First-principles data

Within LDA, ordered In1.5Al0.5O3 (R3, rhombohedral) (-1% biaxial strain in the (10-10) plane) is found to have a c lattice constant of 13.79 Å, a calculated density of 6.968 g cm⁻³, a mean nearest-neighbor separation of 1.969 Å, a shortest O–neighbor distance in the first coordination shell of 1.886 Å, a d_max from O to its first coordination shell of 2.262 Å and a strain component in the direction normal to (10-10) of 0.876 %.
Within PBE+D3(BJ), Ti2VSe3Te3 (P3m1, trigonal) (remark: doubtful) is found to have a c lattice constant of 18.72 Å.